crystal & symmetry & functional & computed energy gap [eV] \\
\hline
Cs$_2$SrMgBi$_2$ intermetallic & Pmc2$_1$ & HSE06 & 0.73 \\